ordered Mg₀.₅Zn₀.₅Se [P4̄m2], rhodium incorporated on the zinc sublattice, ordered phase of the alloy
functional: r2SCAN+rVV10 with HSE06 band edges
remark: a charge may not be stable
q_max (stable charge states): 2 e

ordered Hf₀.₅Zr₀.₅O₂ [P1̄], palladium incorporated on the zirconium sublattice, ordered phase of the alloy
functional: DD-RSH-CAM
remark: a further charge may be stable
q_max (stable charge states): 0.00 e
q_min (lowest stable charge state): -4 e

ordered Mg₀.₇₅Cd₀.₂₅Te [P4̄3m], chlorine incorporated on the tellurium sublattice, ordered phase of the alloy
functional: DFT-HSE06
remark: this method missed its lab check
q_max (stable charge states): 1 e
q_min (lowest stable charge state): -1 e

MgZn3Se4 [P-43m], Ti on Zn's site, an ordered alloy
functional: DFT-HSE06
remark: this method missed its lab check
q_max (stable charge states): 2 e
q_min (lowest stable charge state): 0.00 e

monoclinic HfO2 [P21/c], Zr on Hf's site
functional: DD-RSH-CAM
remark: a further charge may be stable
q_max (stable charge states): 0.00 e

Al7BN8 [Cm], Mn on B's site, an ordered alloy
functional: r2SCAN with HSE06 band edges
remark: this method missed its lab check
q_max (stable charge states): 2 e
q_min (lowest stable charge state): -1 e

rhombohedral AlLaO₃ [R3̄c], boron incorporated on the lanthanum sublattice
functional: r2SCAN with HSE06 band edges
remark: a lower state may be missing
q_max (stable charge states): 1 e

Bi₃SbTe₆ [R3̄m], bromine incorporated on the tellurium sublattice, ordered alloy, Wyckoff position 3a, coordinated by 6 Bi at an average distance of 3.26 Å
functional: DD-RSH-CAM
remark: a further charge may be stable; this method missed its lab check
q_max (stable charge states): 1 e
q_min (lowest stable charge state): 0.00 e

ordered Ga₀.₅Al₀.₅Sb [P4̄m2], manganese incorporated on the gallium sublattice, ordered phase of the alloy
functional: r2SCAN+rVV10 with HSE06 band edges
remark: a further charge may be stable; this method missed its lab check
q_max (stable charge states): 0.00 e
q_min (lowest stable charge state): -1 e

gamma-InSe, nickel in an interstitial position
functional: r2SCAN+rVV10 with HSE06 band edges
remark: a lower state may be missing; a further charge may be stable
q_max (stable charge states): 1 e
q_min (lowest stable charge state): 0.00 e

orthorhombic Sb2Se3 [Pnma], Li on Sb's site, on the 4c site with 6 Se neighbours at a mean 2.95 Å
functional: DD-RSH-CAM
remark: a further charge may be stable
q_max (stable charge states): 0.00 e
q_min (lowest stable charge state): -2 e

galena (PbS), nitrogen incorporated on the sulfur sublattice
functional: DD-RSH-CAM
remark: this method missed its lab check
q_max (stable charge states): 0.00 e
q_min (lowest stable charge state): -1 e